DFT results

Within DFT (r2SCAN), Ba2IrMgO6 (Fm-3m) is found to have a heat of formation of -2.31 eV/atom. Within DFT (r2SCAN), B4SiV3 (R-3m) is found to have a shear modulus of 131.5 GPa and a Young modulus of 331 GPa. Within HSEsol, Ra2SbBr (R-3m) is found to have a volume per atom of 44.8 A^3/atom. Within DFT (r2SCAN), FeMn5Y3 (Imma) is found to have a volume per atom of 19.6 A^3/atom. Within PBEsol+DMFT at 600 K with a fixed double counting, paramagnetic, AlIr2Mn2 (I4/mmm) (double counting: fixed, kelvin: 600) is found to have an energy gap from paramagnetic DMFT of 0.0 eV, a max. long-lived local moment mz (DMFT, PM phase) of 3.7 μB and a maximum instantaneous local moment along a single axis (DMFT) of 3.83 μB. In experiments on HgTe (F-43m), the formation enthalpy is -33.89 kJ/mol. mercury telluride (P2/c) was studied in DFT (r2SCAN), where its heat of formation equals -0.15 eV/atom. Within DFT (r2SCAN), Si2Ti2Zr (I4/mmm) is found to have a volume per atom of 16.7 A^3/atom. Au2RhZn2 (I4/mmm) was studied in DFT (r2SCAN), where its magnetic moment equals 0.00 μ_B/atom.